With r2SCAN on r2SCAN+rVV10 geometries, we obtain for a surface Ga atom (bonded to 3 N, and to N of the adsorbate; level with the adsorbate-free surface's top heavy atom; Ga-N 1.92 to 1.95 Å, Ga-adsorbate N 2.02 Å; one of 2 alike) beside the adsorbed product of the step Hf(NMe2)4 → Hf(NMe2)3* + NMe2* on bare GaN(10-10) (coverage 1.01 per nm²) (remark: the product may have lower forms) a ground-state q_Bader(Ga) of 1.60 e, a final-state Bader charge of Ga, including the core-hole charge of 1.90 e and a range (max − min) of Ga 2p3/2 shifts over like atoms in the initial-state approximation of 0.28 eV.